Computed values

Sn₄S₃Se₅ (Cm)
functional: PBE+D3(BJ)
E_f: -0.4 eV per atom

Zn₅Se₄Te (I4̄m2)
functional: MACE-MPA-0 (machine-learned potential)
E_f: -0.7 eV per atom

HfTi3Si3Ge (Pm)
functional: PET-OMAD-S (machine-learned potential)
E_f: -0.8 eV per atom

GaCs₄B₃Se₁₂ (P1)
functional: PBE
E_f: -0.6 eV per atom

Zr₂TiC₃ (zirconium titanium carbide) (Immm)
functional: PBE
E_f: -0.9 eV per atom

In2AlGaO6 (Cm)
functional: MACE-MPA-0 (machine-learned potential)
E_f: -2.0 eV per atom

Cs2PdCl6 (Fm-3m)
functional: PBEsol
E_f: -1.3 eV per atom

rock-salt ScSe
functional: PW91
remark: doubtful: it includes the strain energy of another functional's geometry
E_f: -1.6 eV per atom

2H-SnS2 (P-3m1)
functional: r2SCAN+rVV10
remark: doubtful: it includes the strain energy of another functional's geometry
E_f: -0.6 eV per atom
lab value: formation enthalpy = -153.6 kJ/mol (298 K)

Si₂GeSn (P3m1)
functional: r2SCAN
E_f: 0.1 eV per atom

Ga2TeSe (P63mc)
functional: PBE+D3(BJ)
E_f: -0.4 eV per atom

HfSi₃O₈ (C2)
functional: vdW-DF
E_f: -2.9 eV per atom